Calculated properties

substitutional Mn on the Ni sublattice at the Σ9 (221)/[11̄0] STGB in CsCl-type NiAl (most stable site, one solute atom per 0.74 nm²) was studied in r²SCAN, where its d_min(Mn-Al) at the Mn solute equals 2.51 Å, its d_min(Mn-Ni) at the Mn solute equals 2.54 Å, its Bader charge on the Mn solute atom equals -0.51 e, its local magnetic moment of the Mn solute from Hirshfeld analysis equals 3.20 Bohr magnetons and its Voronoi volume of the Mn solute equals 12.6 Å³.